When CoGe(BO3)2 in R-3 is calculated with r2SCAN+U, the rms thermal displacement of O atoms parallel to c at 298 K is 0.076 Å and the rms vibrational amplitude of oxygen in a direction perpendicular to c at 298 K is 0.061 Å.
When IrMgSr₂O₆ in I4/m is calculated with DFT-r2SCAN, the rms thermal displacement of Sr atoms parallel to c at 298 K is 0.088 Å, the rms vibrational amplitude of strontium in a direction perpendicular to c at 298 K is 0.086 Å, the rms thermal displacement of Mg atoms parallel to c at 298 K is 0.069 Å, the rms vibrational amplitude of magnesium in a direction perpendicular to c at 298 K is 0.068 Å, the rms thermal displacement of Ir atoms parallel to c at 298 K is 0.054 Å and the rms vibrational amplitude of iridium in a direction perpendicular to c at 298 K is 0.053 Å.
We ran DFT-r2SCAN on IrPdCaO₆ in P3̄1c and found that its rms thermal displacement of Ca atoms parallel to c at 298 K is 0.078 Å, its rms vibrational amplitude of calcium in a direction perpendicular to c at 298 K is 0.088 Å, its rms thermal displacement of Pd atoms parallel to c at 298 K is 0.077 Å, its rms vibrational amplitude of palladium in a direction perpendicular to c at 298 K is 0.058 Å, its rms thermal displacement of Ir atoms parallel to c at 298 K is 0.079 Å and its rms vibrational amplitude of iridium in a direction perpendicular to c at 298 K is 0.058 Å.
When TiCrBiO₆ in P4₂nm is calculated with r2SCAN+U, the rms thermal displacement of Bi atoms parallel to c at 298 K is 0.051 Å, the rms vibrational amplitude of bismuth in a direction perpendicular to c at 298 K is 0.061 Å, the rms thermal displacement of Cr atoms parallel to c at 298 K is 0.052 Å, the rms vibrational amplitude of chromium in a direction perpendicular to c at 298 K is 0.058 Å, the rms thermal displacement of Ti atoms parallel to c at 298 K is 0.058 Å and the rms vibrational amplitude of titanium in a direction perpendicular to c at 298 K is 0.070 Å.
When Y₂Te₅O₁₃ in P1̄ is calculated with r2SCAN+rVV10, the rms displacement of Y along the a axis at 298 K is 0.071 Å, the rms displacement of Y along the b axis at 298 K is 0.087 Å, the rms thermal displacement of Y atoms parallel to c at 298 K is 0.084 Å, the rms displacement of Te along the a axis at 298 K is 0.085 Å, the rms displacement of Te along the b axis at 298 K is 0.082 Å and the rms thermal displacement of Te atoms parallel to c at 298 K is 0.085 Å.
When ordered Hg₀.₂₅Cd₀.₇₅O in Pmn2₁ is calculated with DFT-r2SCAN, the rms displacement of Hg along the a axis at 298 K is 0.152 Å, the rms displacement of Hg along the b axis at 298 K is 0.152 Å, the rms thermal displacement of Hg atoms parallel to c at 298 K is 0.135 Å, the rms displacement of Cd along the a axis at 298 K is 0.121 Å, the rms displacement of Cd along the b axis at 298 K is 0.122 Å and the rms thermal displacement of Cd atoms parallel to c at 298 K is 0.133 Å.
When NH₄ZnBP₂O₈ in P1̄ is calculated with DFT-r2SCAN, the rms displacement of Zn along the a axis at 298 K is 0.103 Å, the rms displacement of Zn along the b axis at 298 K is 0.106 Å, the rms thermal displacement of Zn atoms parallel to c at 298 K is 0.098 Å, the rms displacement of B along the a axis at 298 K is 0.082 Å, the rms displacement of B along the b axis at 298 K is 0.091 Å and the rms thermal displacement of B atoms parallel to c at 298 K is 0.093 Å.
We ran DFT-r2SCAN on Mg₂Ba₂As₂O in C2/m and found that its rms displacement of As along the a axis at 298 K is 0.097 Å, its rms displacement of As along the b axis at 298 K is 0.087 Å, its rms thermal displacement of As atoms parallel to c at 298 K is 0.092 Å, its rms displacement of O along the a axis at 298 K is 0.080 Å, its rms displacement of O along the b axis at 298 K is 0.144 Å and its rms thermal displacement of O atoms parallel to c at 298 K is 0.137 Å.
When Ba3Ho2Cu2PtO10 in C2/m is calculated with DFT-r2SCAN, the rms displacement of O along the a axis at 298 K is 0.083 Å, the rms displacement of O along the b axis at 298 K is 0.086 Å and the rms thermal displacement of O atoms parallel to c at 298 K is 0.085 Å.
When Fe₅Sr₄BaO₁₅ in P4/mmm is calculated with r2SCAN+U, the rms thermal displacement of O atoms parallel to c at 298 K is 0.089 Å and the rms vibrational amplitude of oxygen in a direction perpendicular to c at 298 K is 0.088 Å.
When Sr3GaRhO6 in R-3c is calculated with DFT-r2SCAN, the rms thermal displacement of Sr atoms parallel to c at 298 K is 0.080 Å, the rms vibrational amplitude of strontium in a direction perpendicular to c at 298 K is 0.072 Å, the rms thermal displacement of Ga atoms parallel to c at 298 K is 0.063 Å, the rms vibrational amplitude of gallium in a direction perpendicular to c at 298 K is 0.071 Å, the rms thermal displacement of Rh atoms parallel to c at 298 K is 0.052 Å and the rms vibrational amplitude of rhodium in a direction perpendicular to c at 298 K is 0.057 Å.
We ran DFT-r2SCAN on Nb₂SrBa₃O₉ in P6₃/m and found that its rms thermal displacement of O atoms parallel to c at 298 K is 0.147 Å and its rms vibrational amplitude of oxygen in a direction perpendicular to c at 298 K is 0.120 Å.
When Y₂CBr₂ in R3̄m is calculated with r2SCAN+rVV10, the rms thermal displacement of Y atoms parallel to c at 298 K is 0.090 Å, the rms vibrational amplitude of yttrium in a direction perpendicular to c at 298 K is 0.077 Å, the rms thermal displacement of C atoms parallel to c at 298 K is 0.098 Å, the rms vibrational amplitude of carbon in a direction perpendicular to c at 298 K is 0.084 Å, the rms thermal displacement of Br atoms parallel to c at 298 K is 0.096 Å and the rms vibrational amplitude of bromine in a direction perpendicular to c at 298 K is 0.099 Å.
We ran DFT-r2SCAN on 2-MnP4 in P-1 and found that its rms displacement of Mn along the a axis at 298 K is 0.050 Å, its rms displacement of Mn along the b axis at 298 K is 0.049 Å, its rms thermal displacement of Mn atoms parallel to c at 298 K is 0.049 Å, its rms displacement of P along the a axis at 298 K is 0.058 Å, its rms displacement of P along the b axis at 298 K is 0.060 Å and its rms thermal displacement of P atoms parallel to c at 298 K is 0.059 Å.
When Ti8C5 in R-3m is calculated with DFT-r2SCAN, the rms thermal displacement of Ti atoms parallel to c at 298 K is 0.056 Å, the rms vibrational amplitude of titanium in a direction perpendicular to c at 298 K is 0.056 Å, the rms thermal displacement of C atoms parallel to c at 298 K is 0.066 Å and the rms vibrational amplitude of carbon in a direction perpendicular to c at 298 K is 0.061 Å.
When Sr2BN2Cl in Pnma is calculated with DFT-r2SCAN, the rms displacement of N along the a axis at 298 K is 0.119 Å, the rms displacement of N along the b axis at 298 K is 0.111 Å, the rms thermal displacement of N atoms parallel to c at 298 K is 0.106 Å, the rms displacement of Cl along the a axis at 298 K is 0.124 Å, the rms displacement of Cl along the b axis at 298 K is 0.116 Å and the rms thermal displacement of Cl atoms parallel to c at 298 K is 0.116 Å.
We ran r2SCAN+rVV10 on YbOCl in R-3m and found that its rms thermal displacement of Yb atoms parallel to c at 298 K is 0.085 Å, its rms vibrational amplitude of ytterbium in a direction perpendicular to c at 298 K is 0.068 Å, its rms thermal displacement of O atoms parallel to c at 298 K is 0.090 Å, its rms vibrational amplitude of oxygen in a direction perpendicular to c at 298 K is 0.077 Å, its rms thermal displacement of Cl atoms parallel to c at 298 K is 0.092 Å and its rms vibrational amplitude of chlorine in a direction perpendicular to c at 298 K is 0.096 Å.
When dehydrated K-natrolite (Al₂K₂Si₃O₁₀) is calculated with DFT-r2SCAN, the rms displacement of Si along the a axis at 298 K is 0.094 Å, the rms displacement of Si along the b axis at 298 K is 0.091 Å, the rms thermal displacement of Si atoms parallel to c at 298 K is 0.087 Å, the rms displacement of O along the a axis at 298 K is 0.129 Å, the rms displacement of O along the b axis at 298 K is 0.119 Å and the rms thermal displacement of O atoms parallel to c at 298 K is 0.124 Å.
When Cs₂SnI₆O₁₈ in R3̄ is calculated with DFT-r2SCAN, the rms thermal displacement of O atoms parallel to c at 298 K is 0.140 Å and the rms vibrational amplitude of oxygen in a direction perpendicular to c at 298 K is 0.139 Å.
We ran DFT-r2SCAN on YPb₂SbO₆ in C2/c and found that its rms displacement of Sb along the a axis at 298 K is 0.060 Å, its rms displacement of Sb along the b axis at 298 K is 0.059 Å, its rms thermal displacement of Sb atoms parallel to c at 298 K is 0.057 Å, its rms displacement of O along the a axis at 298 K is 0.105 Å, its rms displacement of O along the b axis at 298 K is 0.099 Å and its rms thermal displacement of O atoms parallel to c at 298 K is 0.100 Å.
When Ti2VO5 in C2/c is calculated with r2SCAN+U, the rms displacement of O along the a axis at 298 K is 0.075 Å, the rms displacement of O along the b axis at 298 K is 0.071 Å and the rms thermal displacement of O atoms parallel to c at 298 K is 0.075 Å.
We ran r2SCAN+rVV10 on SnMgAg₂Se₄ in I4̄ and found that its rms thermal displacement of Ag atoms parallel to c at 298 K is 0.211 Å, its rms vibrational amplitude of silver in a direction perpendicular to c at 298 K is 0.216 Å, its rms thermal displacement of Mg atoms parallel to c at 298 K is 0.146 Å, its rms vibrational amplitude of magnesium in a direction perpendicular to c at 298 K is 0.153 Å, its rms thermal displacement of Sn atoms parallel to c at 298 K is 0.125 Å and its rms vibrational amplitude of tin in a direction perpendicular to c at 298 K is 0.126 Å.
We ran DFT-r2SCAN on NiFeS4 in P21/c and found that its rms displacement of Ni along the a axis at 298 K is 0.071 Å, its rms displacement of Ni along the b axis at 298 K is 0.068 Å, its rms thermal displacement of Ni atoms parallel to c at 298 K is 0.068 Å, its rms displacement of Fe along the a axis at 298 K is 0.056 Å, its rms displacement of Fe along the b axis at 298 K is 0.055 Å and its rms thermal displacement of Fe atoms parallel to c at 298 K is 0.055 Å.
We ran DFT-r2SCAN on Ba3ZnTiWO9 in P63mc and found that its rms thermal displacement of Ba atoms parallel to c at 298 K is 0.091 Å, its rms vibrational amplitude of barium in a direction perpendicular to c at 298 K is 0.084 Å, its rms thermal displacement of Zn atoms parallel to c at 298 K is 0.080 Å, its rms vibrational amplitude of zinc in a direction perpendicular to c at 298 K is 0.081 Å, its rms thermal displacement of Ti atoms parallel to c at 298 K is 0.065 Å and its rms vibrational amplitude of titanium in a direction perpendicular to c at 298 K is 0.072 Å.
When CaCrTeO6 in P-31c is calculated with DFT-r2SCAN, the rms thermal displacement of Ca atoms parallel to c at 298 K is 0.076 Å, the rms vibrational amplitude of calcium in a direction perpendicular to c at 298 K is 0.090 Å, the rms thermal displacement of Cr atoms parallel to c at 298 K is 0.081 Å, the rms vibrational amplitude of chromium in a direction perpendicular to c at 298 K is 0.063 Å, the rms thermal displacement of Te atoms parallel to c at 298 K is 0.074 Å and the rms vibrational amplitude of tellurium in a direction perpendicular to c at 298 K is 0.060 Å.
When C₇H₃N₂NaO₆ in P3₁21 is calculated with r2SCAN+rVV10, the rms thermal displacement of Na atoms parallel to c at 298 K is 0.131 Å, the rms vibrational amplitude of sodium in a direction perpendicular to c at 298 K is 0.128 Å, the rms thermal displacement of C atoms parallel to c at 298 K is 0.134 Å, the rms vibrational amplitude of carbon in a direction perpendicular to c at 298 K is 0.131 Å, the rms thermal displacement of O atoms parallel to c at 298 K is 0.182 Å and the rms vibrational amplitude of oxygen in a direction perpendicular to c at 298 K is 0.197 Å.
We ran r2SCAN+U on PdMnTeO₆ in P3̄1c and found that its rms thermal displacement of O atoms parallel to c at 298 K is 0.081 Å and its rms vibrational amplitude of oxygen in a direction perpendicular to c at 298 K is 0.075 Å.
We ran DFT-r2SCAN on ZnAsF₇ in Imma and found that its rms displacement of F along the a axis at 298 K is 0.155 Å, its rms displacement of F along the b axis at 298 K is 0.167 Å and its rms thermal displacement of F atoms parallel to c at 298 K is 0.177 Å.
We ran DFT-r2SCAN on Cu₂SiS₃ in Fdd2 and found that its rms displacement of Cu along the a axis at 298 K is 0.123 Å, its rms displacement of Cu along the b axis at 298 K is 0.119 Å, its rms thermal displacement of Cu atoms parallel to c at 298 K is 0.121 Å, its rms displacement of Si along the a axis at 298 K is 0.084 Å, its rms displacement of Si along the b axis at 298 K is 0.082 Å and its rms thermal displacement of Si atoms parallel to c at 298 K is 0.081 Å.
When WGd₂O₆ in P2/c is calculated with DFT-r2SCAN, the rms displacement of Gd along the a axis at 298 K is 0.069 Å, the rms displacement of Gd along the b axis at 298 K is 0.065 Å, the rms thermal displacement of Gd atoms parallel to c at 298 K is 0.065 Å, the rms displacement of W along the a axis at 298 K is 0.059 Å, the rms displacement of W along the b axis at 298 K is 0.053 Å and the rms thermal displacement of W atoms parallel to c at 298 K is 0.055 Å.
We ran r2SCAN+rVV10 on ThNBr in P4/nmm and found that its rms thermal displacement of Th atoms parallel to c at 298 K is 0.087 Å, its rms vibrational amplitude of thorium in a direction perpendicular to c at 298 K is 0.063 Å, its rms thermal displacement of N atoms parallel to c at 298 K is 0.100 Å, its rms vibrational amplitude of nitrogen in a direction perpendicular to c at 298 K is 0.069 Å, its rms thermal displacement of Br atoms parallel to c at 298 K is 0.103 Å and its rms vibrational amplitude of bromine in a direction perpendicular to c at 298 K is 0.106 Å.
We ran DFT-r2SCAN on SrCuScSe2S in Cmcm and found that its rms displacement of S along the a axis at 298 K is 0.082 Å, its rms displacement of S along the b axis at 298 K is 0.090 Å and its rms thermal displacement of S atoms parallel to c at 298 K is 0.083 Å.